First-principles data

PBEsol on r2SCAN geometries run on initially bare amorphous HfO2, with O replaced by 2 F at 7.5 per nm², recoil ejection of HfF5 from the surface, outward-normal kick to the whole HfF5 group incl. shared ligands, 2 Hf-F and 4 F-Hf bonds to the surface, Hf 1.82 Å below the highest atom, 1.19 nm² cell, 0 K (remark: not checked against measurements; a learned potential made the glass) finished: rigid separation energy of neutral HfF5 from the surface (no atoms relaxed) = 13.52 eV
harmonic transition-state theory on r2SCAN+rVV10//rev-vdW-DF2 run on the reaction AlH(iPr-amd)* → AlH* + iPr-amd* on Al/Cu-terminated η2-CuAl(001) (axes b < c < a), iPr-amd: N,N'-diisopropylacetamidinate (remark: the same calculation in rev-vdW-DF2 missed its lab check on barriers; the barrier may be far too high, as the path may not begin at the reactant's lowest pose) finished: log10 of the forward rate coefficient in s⁻¹ at 200 °C = 2.4, log10 of the forward rate coefficient in s⁻¹ at 300 °C = 4.5, log10 of the forward rate coefficient in s⁻¹ at 400 °C = 6.0, log10 of the backward rate constant in site⁻¹ s⁻¹ at 300 °C and unit coverages = 4.5
DFT (PBEsol) run on polar orthorhombic (Pca21) Hf0.5Zr0.5O2 with Sr on 6.25% of the cation sites and compensating vacancies on 3.12% of the O sites, (111) film at 0% biaxial strain, one quasi-random Hf15Zr15Sr2O62 cell, uniform polarization reversal with oxygen crossing the cation planes, through Pbcm (remark: the same calculation in r2SCAN+rVV10 missed its lab check; real films switch at far lower fields) finished: ideal coercive field from the steepest point of the switching energy profile, forward = 17.9 MV/cm, backward-switching intrinsic Ec, from the steepest gradient of the energy–polarization path = 17.4 MV/cm
HSE06 on r2SCAN geometries run on InSb (F-43m) with Se on 3.12% of the Sb sites (4.5×10²⁰ cm⁻³), periodic array of neutral dopants, at the undoped r2SCAN+rVV10 lattice, no spin-orbit coupling (remark: this method missed its lab check; the sampled k-points may miss some valleys) finished: electron conductivity effective mass = 0.172 mₑ, unscreened plasma frequency = 1.90 eV
LAK on r2SCAN geometries run on amorphous Ga-Zn-O with Ga:Zn = 5:1, O atom (bonded to 2 Ga and 1 Zn; 2.63 Å from the defect) at an O vacancy holding two H (charge 0; as two H on metals; the missing O was bonded to 3 Ga; nearest metals Ga at 1.7 Å, Ga at 1.9 Å, Ga at 2.1 Å, Zn at 2.9 Å and Ga at 3.0 Å) (remark: such values missed their lab check; a learned potential made the glass) finished: ¹⁷O quadrupolar coupling constant C_Q = 5.30 MHz
LAK with a full core hole on r2SCAN geometries run on amorphous Ga-Zn-O with Ga:Zn = 2:1, O atom (neighbours Ga at 1.83 Å (which has 4 O), Ga at 1.87 Å (5 O), Zn at 1.98 Å (4 O)), sample 3, generated by quenching, no defect introduced, smeared by 1 eV, energy axis anchored to the peak position measured for ZnO (remark: such values missed their lab check; a learned potential made the glass) finished: X-ray absorption onset E_onset at the O K edge (0.25 Mb criterion) = 532.69 eV, center of gravity of the O K-edge absorption from 528 to 548 eV = 538.76 eV, energy position of peak 1 of 3 in the O K-edge X-ray absorption near-edge structure = 534.3 eV, hν at the 2nd of 3 O K-edge absorption maxima = 538.1 eV, position of the 3rd of 3 oxygen K-edge X-ray absorption peaks = 545.3 eV
RPBE on rescaled r2SCAN geometries run on Au in Fm-3m, free-standing (111) nanofilm (thickness 1.19 nm), 5 atomic planes, ordered array of 6.8 F adatoms per nm² on the upper surface, at 300 K, current flow in the [10-1] direction (remark: not checked against measurements) finished: ballistic Landauer conductance per width = 10.0 G₀/nm, specific ballistic conductance Gb/A = 0.640 ×10¹⁵ S/m², ballistic conductance per unit area relative to bulk = 0.733, bulk-normalized conductivity (CRTA, same τ as bulk) = 0.570, ballistic conductance ratio G/G_clean (same crystallographic direction) = 0.711
ωB97M-V//r2SCAN+rVV10 run on (010)-oriented β-Ga2O3 with a hydroxylated surface, 5.8 terminal and 5.8 bridge-bonded OH per nm², reaction O-H* + ZrCp(NMe2)3 → O-Zr(C5H5)(NMe2)2* + HNMe2 (first ligand exchange), 1.37 nm² slab cell (remark: r2SCAN+rVV10 missed its lab check on barriers; a barrierless path may exist; a lower path may exist; the path ends above the lowest product, and the step's own rise may be far lower) finished: Ea,overall incl. desorption (largest energy increase from any state to a later one) = 0.31 eV
optB88-vdW//rev-vdW-DF2 run on BH3(ads) on Rh(100) (remark: the same calculation in rev-vdW-DF2 missed its lab check) finished: binding energy to the surface (negative if bound) = -2.55 eV
r2SCAN meta-GGA run on K interstitial in a-HfSiO4, q = +1, mean over supercells (remark: a learned potential made the glass) finished: Bader charge of K in the initial-state minimum before the hop = 0.91 e, total spin moment at the initial state (IS) of the hop = 0.0 μB, nearest-neighbor distance of K in the initial state of migration = 2.73 angstrom, lattice strain energy of the amorphous network before the migration jump = 0.22 eV
HSE06 on r2SCAN+rVV10 geometries run on polar orthorhombic (Pca21) Hf0.5Zr0.5O2 with Tm on 6.25% of the cation sites and compensating vacancies on 1.56% of the O sites, σ = 0, single SQS configuration, Hf15Zr15Tm2O63 (remark: not checked against measurements; 4f levels left out) finished: calculated band gap (counting any defect levels) = 4.91 eV
HSE06 hybrid DFT run on 3C-CSi in F-43m, substitutional Be impurity at the Si site, 3C polytype, charge -1, spin 1/2, about C3v symmetry, nucleus: C with 3 Si at 1.86 Å, with the most spin finished: ¹³C hyperfine tensor eigenvalue with the smallest absolute value = 23.1 MHz, ¹³C hyperfine tensor eigenvalue with the second-largest absolute value = 23.1 MHz, principal ¹³C hyperfine coupling constant of largest magnitude = 183 MHz, core contribution to A_iso(¹³C) = -60.8 MHz